Simulation summary

Within DFT-r2SCAN, BaPbSn2O6 (space group P4/mmm, tetragonal) is found to have a length of lattice vector a of 4.105 Å, a c of 8.201 Å, a volumetric mass density of 8.146 g/cc and a mean distance to the closest neighbouring atom of 2.216 Å.
HfZrTi2O8 (space group P2) (+1% uniaxial strain along [010]) was studied in DFT-r2SCAN, where its length of lattice vector a equals 4.755 Å, its unit-cell parameter b equals 5.692 Å, its c equals 5.036 Å, its volumetric mass density equals 6.012 g/cc, its mean distance to the closest neighbouring atom equals 1.917 Å and its shortest bond length from Zr to its first coordination sphere equals 2.042 Å.
TiNbGe2 (space group Amm2) (+0.75% biaxial strain in the (100) plane) was studied in DFT-PBEsol, where its length of lattice vector a equals 8.355 Å, its unit-cell parameter b equals 3.083 Å, its c equals 5.070 Å, its volumetric mass density equals 7.274 g/cc, its mean distance to the closest neighbouring atom equals 2.704 Å and its shortest bond length from Ti to its first coordination sphere equals 2.693 Å.
GaAl2As3 (space group P3m1, trigonal) was studied in DFT-PBEsol, where its length of lattice vector a equals 4.014 Å, its c equals 9.827 Å, its volumetric mass density equals 4.221 g/cc, its mean distance to the closest neighbouring atom equals 2.456 Å, its shortest bond length from As to its first coordination sphere equals 2.454 Å and its longest As bond length in the first coordination shell equals 2.463 Å.